[MACE-MPA-0 (machine-learned potential)] LiY3S3TeSe [P-6, #174]: highest zone-center phonon frequency of the computed cell = 449.8 cm⁻¹, alloy formation enthalpy from the P-62m parent compounds LiY3S3Se2 and LiY3S3Te2 = -3.874 meV/atom
[PBEsol+D3] Al3GaP4 [P-43m, #215]: highest zone-center phonon frequency of the computed cell = 441.4 cm⁻¹, alloy formation enthalpy from the F-43m parent compounds GaP and AlP = 2.058 meV/atom
[PBEsol] Cu2AlGaS4 [I-4]: highest zone-center phonon frequency of the computed cell = 431.5 cm⁻¹, alloy formation enthalpy from the I-42d parent compounds CuAlS2 and CuGaS2 = 1.279 meV/atom
[PBE] KNa3Ta2Nb2O12 [P-4m2, #115]: highest zone-center phonon frequency of the computed cell = 913.1 cm⁻¹
[PET-OMAD-S (machine-learned potential)] SiSe2, 2D sheet: highest zone-center phonon frequency of the computed cell = 485.3 cm⁻¹
[PBEsol] Ti3ZrO8 [P-42m, #111]: highest zone-center phonon frequency of the computed cell = 769.8 cm⁻¹
[PBE] InGa3Sb2As2 [Amm2, #38]: highest zone-center phonon frequency of the computed cell = 219.1 cm⁻¹, alloy formation enthalpy from the Amm2 parent compounds InGa3Sb4 and InGa3As4 = 26.29 meV/atom
[GFN1-xTB (tight binding)] InGa3N4 [P-43m, #215]: highest zone-center phonon frequency of the computed cell = 464.4 cm⁻¹, alloy formation enthalpy from the F-43m parent compounds InN and GaN = -50.92 meV/atom